First-principles data

DD-RSH-CAM gives In4Se5S3 (space group Cm) (Cm order with 40% unlike pairs) a calculated Eg of 1.2 eV. GW (G0W0 from PBEsol) gives cesium fluorosilicate (space group Fm3̄m, No. 225) a calculated Eg of 10.8 eV.